First-principles data

vanadium trialuminide (space group No. 139), (C_i + v_Al) complex, Al vacancy at Wyckoff 2b, D0_22 structure
functional: RPBE
remark: not checked against measurements
formation energy relative to the most stable C site in the extreme Al-rich limit, where a native defect has zero formation energy: 1.09 eV
formation energy relative to the most stable C site in the extreme V-rich limit, where a native defect has zero formation energy: 0.39 eV
E_f − E_f,min for C sites at mid-range chemical potentials: 0.74 eV

AlHf (space group No. 63), (C_i + V_Al) complex, in a hole beside the vacant site
functional: r²SCAN
remark: not checked against measurements; a lower pair with a displaced host atom isn't counted
formation energy relative to the most stable C site in the extreme Hf-rich limit, where a native defect has zero formation energy: 1.34 eV
formation energy relative to the most stable C site in the extreme Al-rich limit, where a native defect has zero formation energy: 2.67 eV
E_f − E_f,min for C sites at mid-range chemical potentials: 2.01 eV

Mo3Al8 (space group No. 12), (C_i + V_Al) complex, Al vacancy on Wyckoff 4i, NN Al at 2.65 Å, β = 101°
functional: RPBE
remark: not checked against measurements
formation energy relative to the most stable C site in the extreme Al-rich limit, where a native defect has zero formation energy: 2.01 eV
formation energy relative to the most stable C site in the extreme Mo-rich limit, where a native defect has zero formation energy: 1.12 eV
E_f − E_f,min for C sites at mid-range chemical potentials: 1.56 eV